Calculated properties

Sc3P [Pnma], Hf substituting for Sc (3-fold site), 1 in 24 by hybrid DFT (HSE06) => density of states within about 0.4 eV of the Fermi energy 0.542 states/eV per atom